Computed values

When Ti/Al(111) (single adatom, 1.5% biaxial tensile strain) is calculated with transition-state theory on RPBE with r²SCAN+rVV10's prefactor (remark: not checked against measurements), the single-path hopping rate in the most favourable direction at 25 °C is 2.1e+09 s⁻¹, the single-path hopping rate in the most favourable direction at 100 °C is 9.3e+09 s⁻¹, the single-path hopping rate in the most favourable direction at 250 °C is 4.9e+10 s⁻¹ and the single-path hopping rate in the most favourable direction at 400 °C is 1.2e+11 s⁻¹.

We ran transition-state theory on rev-vdW-DF2 on an individual chlorine adatom on the surface of monolayer 1T-HfS2 (remark: the same calculation in r2SCAN+rVV10 missed its lab check on barriers; the prefactor is assumed, and may be tenfold off) and found that its single-path hopping rate in the most favourable direction at 25 °C is 2.1e+07 s⁻¹, its single-path hopping rate in the most favourable direction at 100 °C is 3.3e+08 s⁻¹, its single-path hopping rate in the most favourable direction at 250 °C is 8.2e+09 s⁻¹ and its single-path hopping rate in the most favourable direction at 400 °C is 5.3e+10 s⁻¹.

We ran transition-state theory on HSE06//r²SCAN+rVV10 with r²SCAN+rVV10's prefactor on a Pb monomer on bare AlN(10-10) (remark: the same calculation in r2SCAN+rVV10 missed its lab check on barriers; assumes that the spin changes freely along the path) and found that its single-path hopping rate in the most favourable direction at 25 °C is 2.5e+08 s⁻¹, its single-path hopping rate in the most favourable direction at 100 °C is 1.5e+09 s⁻¹, its single-path hopping rate in the most favourable direction at 250 °C is 1.2e+10 s⁻¹ and its single-path hopping rate in the most favourable direction at 400 °C is 3.7e+10 s⁻¹.

When a single Na adatom on the bare anatase TiO2(101) surface is calculated with transition-state theory on rev-vdW-DF2 with r²SCAN+rVV10's prefactor (remark: the same calculation in r2SCAN+rVV10 missed its lab check on barriers), the single-path hopping rate in the most favourable direction at 25 °C is 5200 s⁻¹, the single-path hopping rate in the most favourable direction at 100 °C is 310000 s⁻¹, the single-path hopping rate in the most favourable direction at 250 °C is 3.4e+07 s⁻¹ and the single-path hopping rate in the most favourable direction at 400 °C is 4.5e+08 s⁻¹.